r²SCAN+rVV10 predicts that Cd5S2Se2Te (I-4m2) has a conduction-band effective mass of 0.10 m0.